First-principles data

r2SCAN run on Na3InCl6 (R3), at 2 GPa finished: calculated band gap = 4.49 eV
evGW0@r2SCAN run on Cd2Zn2SeTe3 (Pmm2, #25) finished: calculated band gap = 1.45 eV
LDA run on RhCoPtAl (Pmmm, #47), 120° magnetic spiral finished: calculated band gap = 0.00 eV
HSE12s run on PdNiInSn (P4mm, #99), [001] axis strained by -3.6%, remaining dimensions unchanged finished: calculated band gap = 0.00 eV
HSE06 run on KBaAs (F-43m, #216) finished: calculated band gap = 1.54 eV
CAM-B3LYP run on SrMg3PbN4 (Cm, #8), uniaxially strained by +3% along [001] finished: calculated band gap = 4.39 eV
r2SCAN run on Ag2Al3 (I4/mmm) finished: calculated band gap = 0.00 eV
HSE12s run on Sc4Hf2TlIn (P4/mmm, #123), (001) biaxial strain, ε = +1.5% finished: calculated band gap = 0.00 eV